Simulation summary

Compound & Case & Functional & Remark & Reaction energy of filling the O vacancy (negative if favourable) (from ½F2, charge 0 when empty and +1 when filled, Fermi level at the conduction band minimum) [eV] & Reaction energy of filling the O vacancy (negative if favourable) (from ½F2, charge +2 when empty and +1 when filled, Fermi level at the conduction band minimum) [eV] \\
\hline
F on O's site in amorphous InGaZnO4 (cooled at 3 K/ps) & at an O site originally bonded to Zn at 1.98 Å, In at 2.15 Å, In at 2.17 Å, In at 2.19 Å & HSE06 (relaxed in HSE06) & a learned potential made the glass; not checked against measurements; one site in one model & -4.96 & -4.45 \\